Calculated properties

[DFT-PBEsol] SSe5Sn6(010) surface (space group C2/m), 12.6-Å-thick slab: electron affinity = 4.1 eV
[r2SCAN+D4] AlB3N4 (space group R3m): theoretical smallest direct gap = 4.631 eV
[DFT-HSE06] MoSn2O6 (space group P42/mnm), (001) surface, 9.7 Å film: theoretical smallest direct gap = 2.581 eV, largest spin moment on one atom = 0.000 μB
[DFT-HSE06] Cu3Si2(0001) surface (space group R-3m), 9.8-Å-thick slab: density of states within about 0.2 eV of the Fermi level = 0.334 states/eV per atom
[DFT-r2SCAN] As4Pa3 (space group I-43d), substitutional Si impurity at the As site (SiAs), substituted fraction x = 1/16: density of states within about 0.4 eV of the Fermi level = 1.625 states/eV per atom
[DFT-r2SCAN] Co5P2Sr (space group Immm): bulk modulus = 153 GPa
[DFT-PBEsol] Ca3Zn5Ru2O12 (space group R32): spin polarisation near the Fermi level = -87.55 %, largest spin moment on one atom = 1.375 μB
[DFT-HSE06] Nb13Ti3 (space group Amm2): formation energy = 0.0 eV/atom
[DFT-PBEsol] PtSn4 (space group P4/nbm): formation energy = -0.3 eV/atom
[DFT-PBEsol] GaPd2SrZn (space group I-4m2), neutral vacant Sr site (VSr), supercell of 25 atoms: density of states within about 0.4 eV of the Fermi level = 0.421 states/eV per atom
[HISS] Ag4GeSb3Te8 (space group R-3m), Br substituting for Te (next to 3 Ag and 3 Sb), 1 in 16: density of states within about 0.4 eV of the Fermi level = 0.180 states/eV per atom
[DFT-r2SCAN] F3GeK(010) surface (space group P21/m), 11.2-Å-thick slab: surface energy = 0.2 J/m2